With RPBE//rev-vdW-DF2, we obtain for CH3C(CH3)O* dissociation to CH3CCH3* + O* on the (110) face of the γ phase of TiAl, Al-terminated an activation barrier from the adsorbed reactant of 0.15 eV and an energy of the transition state relative to the gas-phase reactant of -0.16 eV.

With DFT (r2SCAN), we obtain for a Zn atom (bonded to 5 O; 2.30 Å from the defect) at interstitial H (charge +1; as a hydroxyl; nearest metals Zn at 2.3 Å, In at 2.6 Å, In at 2.7 Å, In at 2.8 Å and In at 2.9 Å) in amorphous In-Ga-Zn-O (In:Ga:Zn = 5:1:3) (remark: not checked against measurements; a learned potential made the glass; without the cell's charged background, about 0.2 eV higher per unit of positive charge; with the core hole its sign may differ) an initial-state Zn 1s binding-energy shift (relative to its element's mean in the defect-free film) of -0.23 eV and an initial-state Zn 1s binding-energy shift (relative to the same atom without the defect) of 0.19 eV.